Simulation summary

Al4Ru2CoCu (Amm2) was studied in PET-OMat-S (machine-learned potential) (remark: without LO-TO splitting), where its highest phonon wavenumber at q = 0 (without LO–TO splitting) equals 436 cm-1.